At the transition-state theory on HSE06-D3(BJ)//r²SCAN+rVV10 with a CCSD(T) cluster correction level, the etch step (*O)3SiF + CH3F(g) → (*O)2SiF2 + *OCH3 (CH3F breaking the Si-O back bond) on a-SiO$_2$ (4.1 OH/nm²) (at the Si that starts bonded to F at 1.58, O at 1.60, O at 1.61 and O at 1.63 Å, whose 1.63 Å bond breaks, 1.45 nm² cell) (remark: r2SCAN+rVV10 missed its lab check on barriers; one patch of a glass that a learned potential made; one site of one small amorphous model; the reference surface relaxed to a lower form; the surface is metastable, as it has a lower form) shows a log10 of the rate of crossing the barrier in s⁻¹ (from the gas at 1 Torr, per free site, 25 °C) of -39.1, a log10 of the rate of crossing the barrier in s⁻¹ (from the gas at 1 Torr, per free site, 250 °C) of -21.4, a log10 of the rate of crossing the barrier in s⁻¹ (from the gas at 1 Torr, per free site, 600 °C) of -11.7, a log10 of the rate constant of crossing the barrier in s⁻¹ (from the adsorbed state, 25 °C) of -34.8, a log10 of the rate constant of crossing the barrier in s⁻¹ (from the adsorbed state, 250 °C) of -14.9 and a log10 of the rate constant of crossing the barrier in s⁻¹ (from the adsorbed state, 600 °C) of -4.2.
According to RPBE//rev-vdW-DF2, the reaction Al(acac)(CH3)2* → Al(CH3)2* + acac* on Al/Rh-terminated RhAl(110) (acac: acetylacetonate) (remark: only an estimate, as no saddle converged) has an energy of the transition state relative to the gas-phase reactant of 1.57 eV.
At the PBE0-D3(BJ)//ωB97X-D3(BJ) level, gaseous CHF2CF2CH2F (name: 1,1,2,2,3-pentafluoropropane) (remark: not checked against measurements; the ion is at best metastable) shows an adiabatic electron affinity (the anion is in loosely held pieces) of 0.02 eV.
According to RPBE on rescaled r²SCAN geometries, an extra Cl atom in amorphous Ti42Si8N50 (mean over cells, without zero-point energy) (remark: not checked against measurements; a most stable site has a host atom moved to another place, and a lower one may have been missed; the glass itself settled at a site, which makes this unsure; a site's energy may be too low, if the glass itself settled; a learned potential made the glass) has a solution energy at the most stable site (per atom, from Cl2 gas) of -1.13 eV.